{"compound": "Hg₂Zn₃Se₅", "space_group": "#44", "method": "r2SCAN+SOC", "calculated bandgap [eV]": 0.51}
{"compound": "Cd₃HgO₄(110) surface", "space_group": "#31", "system": "9.6 Å thick layer", "method": "r²SCAN", "γ_surf [J m⁻²]": 0.79}
{"compound": "Y₂TeSe(112̄0) surface", "space_group": "#194", "system": "10.2 Å thick layer", "method": "GGA-PBEsol", "γ_surf [J m⁻²]": 1.00}
{"compound": "Zr4TiNbN6", "space_group": "P3m1", "system": "C substituting for N (site 2 of 6), 1 in 24", "method": "r²SCAN", "unit-cell parameter a [angstrom]": 3.187, "mean dopant–neighbour distance over the 6 closest atoms [angstrom]": 2.265, "relative variation of the volume per atom [%]": 0.416}
{"compound": "La₂STe₂", "space_group": "#36", "system": "selenium dopant on a tellurium site (Se(Te)) (10-fold site), 1-in-12 replacement", "method": "HSE", "unit-cell parameter a [angstrom]": 4.530, "b lattice parameter [angstrom]": 17.82, "lattice parameter c [angstrom]": 8.170, "mean dopant–neighbour distance over the 10 closest atoms [angstrom]": 3.445, "relative variation of the volume per atom [%]": -1.120}
{"compound": "Ca₂MgO₃(010) surface", "space_group": "#71", "system": "11.6 Å thick layer", "method": "r2SCAN+D3(BJ)", "calculated smallest valence-to-conduction band gap at the same k-point [eV]": 3.548}
{"compound": "La₈Si₅As", "space_group": "#82", "method": "HSE", "density of states within about 0.4 eV of the Fermi energy [states/eV per atom]": 0.541}
{"compound": "Li₂CuRhO₄", "space_group": "#10", "system": "neutral lithium-site vacancy (V(Li)) (6-fold site), 32-atom host supercell", "method": "r²SCAN", "average outward movement of the atoms coordinating the defect site [angstrom]": 0.091, "maximum displacement of a host atom from its unrelaxed position [angstrom]": 0.213}